With r2SCAN, we obtain for SiAlTiON glass (25.7 at.% Si, 8 at.% Al, 2.5 at.% Ti, 54.9 at.% O and 8.9 at.% N) (remark: a learned potential made the glass) a calculated gap with tail states of 2.528 eV.
Calculations on silicon aluminum oxide glass (Si0.85Al0.15O1.925) with HSE06 (remark: a learned potential made the glass) yield a calculated gap with tail states of 6.168 eV.
Calculations on silicon lanthanum tantalum oxide glass (La/(Si+La+Ta) = 0.41, Ta/(Si+La+Ta) = 0.13) with r2SCAN (remark: a learned potential made the glass) yield a calculated gap with tail states of 4.393 eV.
Calculations on SiScON glass (31.5 at.% Si, 5.6 at.% Sc, 45.9 at.% O and 17 at.% N) with HSE06 (remark: a learned potential made the glass) yield a calculated gap with tail states of 4.529 eV.
With HSE06, we obtain for SiSrTiON glass (21 at.% Si, 20.6 at.% Sr, 2.2 at.% Ti, 34.2 at.% O and 21.9 at.% N) (remark: a learned potential made the glass) a calculated gap with tail states of 3.677 eV.
Calculations on amorphous Si47Al30La23 oxide with r2SCAN (remark: a learned potential made the glass) yield a calculated gap with tail states of 4.327 eV.
Calculations on Al2O3 glass with HSE06 (remark: a learned potential made the glass) yield a calculated gap with tail states of 5.46 eV.
With r2SCAN, we obtain for SiYAlON glass (26.5 at.% Si, 9.5 at.% Y, 1.9 at.% Al, 45.9 at.% O and 16.1 at.% N) (remark: a learned potential made the glass) a calculated gap with tail states of 3.804 eV.